Formula, Space group, Case, Functional, Result
ZnGaPS, R3m, "temperature: 300, grain: 20", Boltzmann equation in r2SCAN, "lattice thermal conductivity (κxx + κyy + κzz)/3 at room temperature (r2SCAN, BTE) 30.63 W/mK; lowest principal lattice thermal conductivity at room temperature from the phonon Boltzmann equation with r2SCAN force constants 29.70 W/mK; κph anisotropy ratio (max/min, 300 K, r2SCAN-BTE) 1.09; mean relative spectral width of the phonon modes at room temperature from Boltzmann transport theory at the r²SCAN level 1.21 %; r2SCAN BTE coherent share of κ_lat at room temperature 0.34 %; average lattice thermal conductivity at room temperature for a grain size of 20 nm (r2SCAN) 4.43 W/mK"
Nb3MoO8, Cm, -, r2SCAN+U, volume 13.9 Å³ per atom
Tl2La2GeSiO8, P2_1, -, r²SCAN, G-modulus 45 GPa; tensile modulus 118 GPa
CuAu2TaTe4, P-42c, -, "AMSET without the carriers' screening of phonons (r2SCAN's bands fitted to HSE06's, with spin-orbit coupling)", "POP share of the total electron scattering rate at 600 K (pure crystal) 86 %; n-type power factor anisotropy at 600 K (AMSET, best-axis peak over worst-axis value at the same doping) 4.2; AMSET-calculated best-axis power factor (PF) at 600 K, maximized over electron concentration 14.9 μW/(cm K²); AMSET n-type conductivity at 600 K for n = 10¹⁹ cm⁻³ 20 S/cm; electron mobility at n = 10¹⁹ cm⁻³ and 600 K (AMSET) 12 cm²/(V s)"